Relaxed structures from a DFT study of Cr on Ge's site at the 30° Shockley partial in Ge (Fd-3m)

They can include metastable forms and reference structures, such as a clean host or a free molecule. Learned potentials proposed many of the starting structures, and made any amorphous part.

The defect in the dipole's cell (CrGe575, charge -2, net moment 4 μB), relaxed in r2SCAN:
576
Lattice="21.4749 -19.7064 0.976 20.3655 19.7064 -0.8394 0 0 16.0607" pbc="T T T"
Ge 12.51 9.431 -0.344
Ge 28.773 10.247 -0.271
Ge 17.223 6.149 -0.165
Ge 26.499 6.955 -0.176
Ge 19.521 9.422 -0.153
Ge 26.472 9.406 -0.192
Ge 14.849 10.251 -0.224
Ge 14.864 12.722 -0.21
Ge 17.28 3.69 -0.093
Ge 24.252 3.681 -0.068
Ge 24.191 6.136 -0.129
Ge 19.546 6.963 -0.134
Ge 21.842 10.237 -0.145
Ge 21.846 12.696 -0.119
Ge 17.205 13.539 -0.135
Ge 24.163 13.514 -0.143
Ge 17.254 16.005 -0.058
Ge 24.2 15.971 -0.078
Ge 21.947 2.86 -0.047
Ge 19.604 16.816 -0.031
Ge 19.747 -0.417 0.089
Ge 15.199 0.406 0.075
Ge 22.046 0.403 0.07
Ge 12.935 -0.43 0.155
Ge 12.968 -2.901 0.288
Ge 26.893 -2.87 0.268
Ge 29.302 -6.985 0.417
Ge 31.636 -3.657 0.422
Ge 10.745 -6.305 0.464
Ge 31.617 -6.127 0.512
Ge 10.739 -3.898 0.461
Ge 8.408 -7.027 0.588
Ge 33.93 -2.743 0.644
Ge 6.138 -2.896 0.702
Ge 6.204 -0.41 0.878
Ge 3.948 0.427 0.975
Ge 41.279 -0.418 1.115
Ge 38.991 0.412 1.168
Ge 4.232 2.885 1.202
Ge 6.601 3.687 1.281
Cr 34.241 -0.408 1.355
Ge 6.647 6.154 1.367
Ge 34.577 3.72 1.515
Ge 34.579 6.165 1.545
Ge 8.996 6.943 1.578
Ge 11.343 10.285 1.633
Ge 13.711 6.141 1.743
Ge 29.967 6.998 1.688
Ge 29.945 9.438 1.703
Ge 9.601 -0.654 1.796
Ge 11.436 2.812 1.753
Ge 32.29 2.862 1.783
Ge 13.755 3.675 1.831
Ge 27.674 6.143 1.818
Ge 16.039 6.967 1.824
Ge 16.023 9.432 1.796
Ge 18.353 10.248 1.848
Ge 25.314 10.225 1.823
Ge 25.311 12.675 1.844
Ge 18.461 2.863 1.939
Ge 25.428 2.86 1.94
Ge 20.774 3.681 1.947
Ge 27.726 3.687 1.883
Ge 20.714 6.138 1.884
Ge 23.028 6.954 1.877
Ge 23.001 9.409 1.859
Ge 18.362 12.712 1.872
Ge 20.692 13.524 1.896
Ge 25.559 0.403 2.034
Ge 20.742 15.984 1.967
Ge 23.068 16.807 1.953
Ge 16.288 -0.42 2.135
Ge 23.257 -0.419 2.066
Ge 30.092 -0.373 2.09
Ge 11.75 0.384 2.135
Ge 18.587 0.408 2.094
Ge 18.76 -16.817 2.194
Ge 21.08 -15.988 2.174
Ge 21.137 -13.528 2.25
Ge 21.068 -3.691 2.209
Ge 16.42 -2.877 2.226
Ge 23.38 -2.874 2.214
Ge 16.516 -12.699 2.31
Ge 23.461 -12.711 2.263
Ge 16.521 -10.248 2.335
Ge 23.478 -10.249 2.296
Ge 18.832 -9.423 2.294
Ge 25.805 -9.437 2.34
Ge 18.81 -6.968 2.28
Ge 25.794 -6.972 2.322
Ge 14.171 -6.168 2.349
Ge 21.123 -6.148 2.268
Ge 14.128 -3.713 2.293
Ge 28.092 -3.686 2.317
Ge 28.12 -6.152 2.397
Ge 9.58 -3.011 2.434
Ge 30.403 -2.815 2.362
Ge 30.491 -10.277 2.505
Ge 11.896 -9.466 2.463
Ge 11.88 -7.027 2.483
Ge 32.834 -6.933 2.551
Ge 7.253 -6.22 2.614
Ge 32.288 0.498 2.557
Ge 35.167 -6.079 2.734
Ge 7.275 -3.781 2.655
Ge 35.159 -3.578 2.711
Ge 7.58 0.374 2.801
Ge 37.55 -2.839 2.912
Ge 2.832 -0.426 2.976
Ge 0.55 0.417 3.034
Ge 37.792 -0.371 3.161
Ge 35.54 0.556 3.23
Ge 7.803 2.823 3.27
Ge 35.728 2.968 3.523
Ge 10.177 6.083 3.621
Ge 33.433 7 3.572
Ge 10.174 3.586 3.686
Ge 31.122 3.861 3.708
Ge 31.098 6.27 3.708
Ge 12.511 6.946 3.722
Ge 12.512 9.433 3.668
Ge 28.791 10.23 3.74
Ge 17.218 6.143 3.849
Ge 26.511 6.961 3.831
Ge 26.479 9.413 3.82
Ge 14.843 10.272 3.781
Ge 14.849 12.754 3.78
Ge 14.951 2.856 3.883
Ge 28.886 2.875 3.892
Ge 17.274 3.682 3.924
Ge 24.259 3.679 3.942
Ge 24.203 6.136 3.882
Ge 19.541 6.96 3.881
Ge 19.521 9.421 3.857
Ge 21.843 10.237 3.867
Ge 21.854 12.697 3.89
Ge 17.196 13.548 3.875
Ge 24.175 13.513 3.868
Ge 17.235 16.015 3.937
Ge 24.222 15.973 3.929
Ge 28.877 0.403 4.049
Ge 21.955 2.861 3.965
Ge 19.587 16.818 3.984
Ge 19.796 -0.415 4.091
Ge 26.618 -0.42 4.112
Ge 15.075 0.403 4.122
Ge 22.095 0.405 4.071
Ge 22.219 -16.817 4.171
Ge 24.558 -15.988 4.194
Ge 17.658 -15.943 4.237
Ge 17.593 -3.697 4.233
Ge 24.559 -3.697 4.246
Ge 19.896 -2.871 4.205
Ge 12.769 -0.456 4.232
Ge 17.684 -13.5 4.299
Ge 24.619 -13.526 4.274
Ge 19.994 -12.686 4.268
Ge 26.959 -12.713 4.34
Ge 19.998 -10.234 4.299
Ge 22.315 -9.421 4.3
Ge 15.343 -6.976 4.344
Ge 22.292 -6.965 4.286
Ge 17.648 -6.151 4.289
Ge 24.611 -6.155 4.312
Ge 12.97 -2.904 4.309
Ge 26.872 -2.869 4.282
Ge 13.067 -10.275 4.437
Ge 26.986 -10.243 4.363
Ge 15.365 -9.427 4.353
Ge 29.336 -6.94 4.432
Ge 31.685 -3.565 4.445
Ge 29.325 -9.425 4.483
Ge 10.698 -6.176 4.487
Ge 31.671 -6.066 4.521
Ge 10.682 -3.713 4.492
Ge 8.406 -7.028 4.603
Ge 6.183 -2.927 4.707
Ge 34.077 -2.783 4.797
Ge 6.404 -0.46 4.822
Ge 4.104 0.407 4.936
Ge 32.265 0.664 5.054
Ge 41.219 -0.418 5.16
Ge 34.452 -0.349 5.246
Ge 38.93 0.42 5.212
Ge 4.257 2.877 5.204
Ge 6.617 3.68 5.275
Ge 6.659 6.151 5.37
Ge 34.581 3.82 5.526
Ge 34.583 6.242 5.578
Ge 9.003 6.944 5.586
Ge 11.345 10.286 5.645
Ge 32.286 3.02 5.658
Ge 29.943 9.447 5.747
Ge 11.407 2.792 5.782
Ge 13.702 6.128 5.761
Ge 27.664 6.152 5.841
Ge 16.032 6.962 5.835
Ge 29.957 7.01 5.752
Ge 16.02 9.432 5.798
Ge 25.314 10.221 5.838
Ge 18.466 2.862 5.95
Ge 13.74 3.656 5.851
Ge 27.712 3.698 5.886
Ge 20.717 6.138 5.894
Ge 23.031 6.953 5.887
Ge 23.001 9.407 5.87
Ge 18.353 10.244 5.857
Ge 18.366 12.709 5.874
Ge 25.306 12.67 5.864
Ge 20.698 13.522 5.903
Ge 30.232 -0.36 5.994
Ge 25.417 2.865 5.965
Ge 20.777 3.682 5.959
Ge 20.751 15.983 5.967
Ge 23.081 16.808 5.956
Ge 16.326 -0.421 6.1
Ge 23.212 -0.419 6.125
Ge 18.616 0.408 6.075
Ge 25.497 0.408 6.109
Ge 18.758 -16.814 6.222
Ge 21.081 -15.984 6.199
Ge 21.063 -3.691 6.229
Ge 16.424 -2.878 6.232
Ge 23.373 -2.874 6.233
Ge 21.134 -13.524 6.267
Ge 16.531 -12.676 6.323
Ge 23.459 -12.702 6.283
Ge 23.481 -10.24 6.311
Ge 18.836 -9.415 6.312
Ge 18.809 -6.962 6.302
Ge 25.805 -6.96 6.335
Ge 21.12 -6.146 6.287
Ge 14.133 -3.716 6.313
Ge 28.101 -3.661 6.327
Ge 11.579 0.356 6.257
Ge 16.526 -10.23 6.353
Ge 11.896 -9.469 6.45
Ge 25.811 -9.425 6.359
Ge 11.884 -7.032 6.446
Ge 14.176 -6.17 6.356
Ge 28.135 -6.132 6.409
Ge 30.433 -2.801 6.39
Ge 30.495 -10.275 6.519
Ge 32.834 -6.931 6.571
Ge 7.247 -6.228 6.635
Ge 9.549 -3.002 6.583
Ge 7.254 -3.791 6.702
Ge 35.178 -6.127 6.773
Ge 35.207 -3.65 6.833
Ge 37.576 -2.866 6.949
Ge 2.903 -0.424 6.927
Ge 7.401 0.412 6.921
Ge 0.617 0.416 6.994
Ge 37.742 -0.396 7.22
Ge 9.535 -0.649 7.257
Ge 7.768 2.846 7.302
Ge 35.435 0.454 7.359
Ge 35.658 2.919 7.497
Ge 10.169 6.087 7.639
Ge 33.426 7.03 7.606
Ge 10.156 3.592 7.705
Ge 31.156 3.721 7.735
Ge 31.132 6.177 7.728
Ge 12.506 6.945 7.736
Ge 12.513 9.43 7.681
Ge 26.472 9.409 7.838
Ge 14.852 10.247 7.796
Ge 28.772 10.249 7.759
Ge 14.872 12.72 7.806
Ge 14.967 2.853 7.895
Ge 28.871 2.896 7.899
Ge 17.282 3.687 7.934
Ge 17.226 6.146 7.857
Ge 24.19 6.139 7.902
Ge 19.547 6.962 7.892
Ge 26.497 6.959 7.852
Ge 19.523 9.422 7.87
Ge 21.845 10.235 7.881
Ge 21.848 12.694 7.905
Ge 17.215 13.526 7.887
Ge 24.166 13.511 7.884
Ge 24.203 15.969 7.947
Ge 29.05 0.446 8.001
Ge 21.944 2.861 7.984
Ge 24.249 3.685 7.962
Ge 17.273 15.989 7.959
Ge 19.618 16.811 7.995
Ge 19.741 -0.416 8.124
Ge 26.749 -0.409 8.088
Ge 15.202 0.405 8.104
Ge 22.037 0.405 8.108
Ge 22.24 -16.817 8.179
Ge 24.577 -15.99 8.199
Ge 19.884 -2.87 8.223
Ge 12.938 -0.431 8.185
Ge 17.616 -15.981 8.252
Ge 17.66 -13.523 8.317
Ge 24.628 -13.528 8.282
Ge 19.979 -12.703 8.285
Ge 26.967 -12.721 8.349
Ge 19.993 -10.244 8.314
Ge 22.312 -9.425 8.316
Ge 22.296 -6.965 8.3
Ge 17.636 -6.147 8.307
Ge 24.619 -6.148 8.326
Ge 17.583 -3.692 8.251
Ge 24.566 -3.688 8.259
Ge 12.969 -2.902 8.318
Ge 26.888 -2.864 8.298
Ge 26.989 -10.249 8.376
Ge 15.358 -9.426 8.373
Ge 15.331 -6.976 8.364
Ge 29.329 -6.943 8.449
Ge 13.045 -10.235 8.465
Ge 29.325 -9.429 8.498
Ge 10.746 -6.306 8.495
Ge 31.664 -6.083 8.546
Ge 10.74 -3.899 8.491
Ge 31.665 -3.585 8.482
Ge 8.409 -7.026 8.619
Ge 6.141 -2.899 8.729
Ge 34.042 -2.822 8.865
Ge 6.213 -0.413 8.9
Ge 3.962 0.427 8.994
Ge 41.304 -0.423 9.129
Ge 39.019 0.416 9.181
Ge 4.239 2.886 9.231
Ge 6.606 3.687 9.31
Ge 34.271 -0.379 9.374
Ge 6.65 6.155 9.396
Ge 34.571 3.766 9.552
Ge 34.582 6.205 9.586
Ge 8.998 6.942 9.606
Ge 29.956 7.015 9.731
Ge 29.94 9.452 9.743
Ge 11.347 10.274 9.661
Ge 9.602 -0.655 9.824
Ge 11.436 2.81 9.782
Ge 32.265 2.996 9.782
Ge 13.713 6.137 9.77
Ge 16.043 6.956 9.847
Ge 16.029 9.418 9.815
Ge 13.756 3.671 9.86
Ge 27.716 3.699 9.916
Ge 20.712 6.141 9.914
Ge 27.666 6.153 9.853
Ge 23.027 6.956 9.909
Ge 23 9.411 9.889
Ge 18.357 10.239 9.874
Ge 25.313 10.226 9.855
Ge 18.37 12.701 9.899
Ge 25.31 12.676 9.875
Ge 20.699 13.517 9.923
Ge 18.46 2.866 9.97
Ge 25.421 2.866 9.973
Ge 20.773 3.684 9.979
Ge 20.75 15.976 9.995
Ge 23.076 16.804 9.98
Ge 23.249 -0.416 10.105
Ge 30.098 -0.389 10.082
Ge 18.583 0.41 10.128
Ge 25.548 0.409 10.075
Ge 18.767 -16.818 10.226
Ge 21.089 -15.988 10.202
Ge 21.064 -3.69 10.239
Ge 23.374 -2.872 10.244
Ge 16.285 -0.418 10.168
Ge 11.751 0.383 10.164
Ge 21.138 -13.529 10.279
Ge 16.524 -12.69 10.344
Ge 23.464 -12.709 10.294
Ge 23.48 -10.247 10.325
Ge 18.833 -9.421 10.325
Ge 18.809 -6.966 10.311
Ge 21.121 -6.147 10.298
Ge 14.127 -3.711 10.325
Ge 28.085 -3.677 10.347
Ge 16.419 -2.875 10.258
Ge 16.522 -10.24 10.368
Ge 25.809 -9.432 10.372
Ge 25.798 -6.967 10.351
Ge 14.17 -6.165 10.382
Ge 28.126 -6.144 10.43
Ge 30.408 -2.821 10.426
Ge 32.258 0.635 10.416
Ge 30.493 -10.278 10.535
Ge 11.893 -9.456 10.504
Ge 11.878 -7.019 10.52
Ge 9.58 -3.012 10.464
Ge 32.841 -6.946 10.589
Ge 7.253 -6.22 10.646
Ge 7.275 -3.781 10.686
Ge 35.193 -6.159 10.784
Ge 7.58 0.372 10.831
Ge 35.234 -3.69 10.854
Ge 37.608 -2.893 10.956
Ge 2.855 -0.429 10.992
Ge 0.581 0.414 11.046
Ge 37.907 -0.433 11.18
Ge 35.643 0.385 11.293
Ge 7.803 2.82 11.3
Ge 35.701 2.872 11.501
Ge 33.435 7.001 11.62
Ge 10.173 3.582 11.715
Ge 10.176 6.078 11.651
Ge 31.097 6.279 11.745
Ge 12.511 6.937 11.75
Ge 12.512 9.42 11.699
Ge 31.115 3.87 11.765
Ge 14.855 10.227 11.808
Ge 28.788 10.234 11.781
Ge 14.874 12.691 11.822
Ge 14.95 2.857 11.915
Ge 28.88 2.885 11.921
Ge 17.216 6.144 11.88
Ge 24.2 6.139 11.916
Ge 19.54 6.961 11.912
Ge 26.507 6.966 11.868
Ge 19.52 9.421 11.89
Ge 26.476 9.417 11.854
Ge 21.842 10.237 11.899
Ge 21.853 12.697 11.924
Ge 17.21 13.517 11.908
Ge 24.174 13.514 11.9
Ge 21.954 2.863 11.998
Ge 17.273 3.683 11.955
Ge 24.259 3.682 11.978
Ge 17.258 15.977 11.996
Ge 24.222 15.974 11.962
Ge 19.602 16.805 12.016
Ge 19.793 -0.413 12.125
Ge 26.653 -0.414 12.13
Ge 22.091 0.408 12.108
Ge 28.926 0.414 12.073
Ge 22.226 -16.819 12.2
Ge 24.563 -15.989 12.222
Ge 19.894 -2.869 12.237
Ge 15.072 0.404 12.155
Ge 17.636 -15.988 12.263
Ge 17.669 -13.531 12.33
Ge 24.62 -13.527 12.304
Ge 19.983 -12.706 12.297
Ge 19.99 -10.247 12.328
Ge 22.309 -9.429 12.329
Ge 22.289 -6.97 12.314
Ge 17.648 -6.15 12.32
Ge 24.609 -6.156 12.341
Ge 17.592 -3.696 12.265
Ge 24.554 -3.697 12.272
Ge 12.969 -2.902 12.341
Ge 26.866 -2.867 12.313
Ge 12.766 -0.455 12.265
Ge 26.959 -12.716 12.369
Ge 26.985 -10.246 12.393
Ge 15.365 -9.425 12.387
Ge 15.343 -6.975 12.376
Ge 13.067 -10.272 12.475
Ge 29.324 -9.432 12.514
Ge 29.334 -6.947 12.464
Ge 10.696 -6.171 12.522
Ge 10.68 -3.709 12.525
Ge 31.692 -3.595 12.494
Ge 8.403 -7.024 12.639
Ge 31.672 -6.09 12.558
Ge 6.183 -2.927 12.739
Ge 34.091 -2.851 12.863
Ge 6.402 -0.46 12.855
Ge 4.1 0.404 12.97
Ge 32.363 0.606 12.991
Ge 41.272 -0.43 13.167
Ge 39.006 0.411 13.227
Ge 4.254 2.874 13.235
Ge 34.528 -0.431 13.305
Ge 6.615 3.675 13.305
Ge 6.655 6.145 13.401
Ge 34.608 3.743 13.554
Ge 34.595 6.185 13.599
Ge 9 6.935 13.615
Ge 32.307 2.963 13.672
Ge 11.34 10.269 13.675
Ge 11.405 2.793 13.814
Ge 13.7 6.128 13.794
Ge 29.964 6.998 13.798
Ge 16.021 9.424 13.842
Ge 29.945 9.439 13.782
Ge 13.738 3.656 13.883
Ge 27.719 3.697 13.927
Ge 20.715 6.14 13.927
Ge 27.666 6.151 13.873
Ge 16.032 6.957 13.871
Ge 23.029 6.955 13.92
Ge 22.998 9.409 13.904
Ge 18.353 10.241 13.895
Ge 25.311 10.222 13.872
Ge 18.368 12.704 13.921
Ge 25.304 12.672 13.898
Ge 20.698 13.521 13.939
Ge 30.295 -0.379 13.998
Ge 18.464 2.865 13.983
Ge 25.424 2.863 13.996
Ge 20.776 3.683 13.992
Ge 20.752 15.981 14.01
Ge 23.08 16.809 13.99
Ge 16.324 -0.42 14.132
Ge 23.231 -0.418 14.148
Ge 18.613 0.41 14.108
Ge 25.525 0.406 14.134
Ge 21.081 -15.987 14.223
Ge 18.762 -16.822 14.252
Ge 21.133 -13.528 14.298
Ge 23.457 -12.706 14.312
Ge 23.478 -10.245 14.341
Ge 18.834 -9.422 14.342
Ge 18.809 -6.967 14.331
Ge 21.121 -6.149 14.317
Ge 14.133 -3.715 14.345
Ge 21.064 -3.692 14.258
Ge 28.09 -3.67 14.347
Ge 16.424 -2.877 14.264
Ge 23.375 -2.874 14.263
Ge 11.574 0.357 14.289
Ge 16.53 -12.692 14.354
Ge 16.524 -10.242 14.382
Ge 25.807 -9.431 14.389
Ge 25.8 -6.965 14.363
Ge 14.175 -6.169 14.388
Ge 28.129 -6.142 14.439
Ge 30.42 -2.829 14.421
Ge 11.896 -9.468 14.484
Ge 11.883 -7.031 14.478
Ge 30.489 -10.287 14.55
Ge 32.828 -6.956 14.611
Ge 9.546 -2.999 14.616
Ge 7.244 -6.224 14.669
Ge 7.252 -3.787 14.736
Ge 35.187 -6.192 14.788
Ge 35.204 -3.747 14.88
Ge 37.567 -2.885 14.975
Ge 2.896 -0.423 14.965
Ge 0.607 0.411 15.037
Ge 7.394 0.412 14.957
Ge 37.818 -0.413 15.192
Ge 9.53 -0.647 15.291
Ge 7.764 2.846 15.334
Ge 35.535 0.324 15.446
Ge 35.683 2.819 15.523
Ge 33.437 7.001 15.627
Ge 10.154 3.593 15.737
Ge 10.166 6.087 15.672
Ge 31.198 3.653 15.791
Ge 31.154 6.126 15.755
Ge 12.504 6.946 15.769
Ge 14.966 2.855 15.927
Ge 28.89 2.883 15.929
Ge 29.1 0.436 16.03
Ge 26.786 -0.415 16.11
Ge 22.23 -16.822 16.21
Ge 24.567 -15.998 16.228
Ge 17.606 -15.989 16.28
Ge 17.663 -13.533 16.348
Ge 24.62 -13.538 16.312
Ge 19.978 -12.706 16.315
Ge 19.993 -10.247 16.344
Ge 22.312 -9.426 16.346
Ge 22.297 -6.966 16.33
Ge 17.636 -6.151 16.336
Ge 17.584 -3.694 16.281
Ge 24.57 -3.689 16.288
Ge 19.887 -2.872 16.253
Ge 26.956 -12.737 16.379
Ge 26.974 -10.27 16.406
Ge 15.359 -9.433 16.401
Ge 15.331 -6.982 16.392
Ge 24.619 -6.15 16.356
Ge 13.05 -10.257 16.485
Ge 29.304 -9.458 16.528
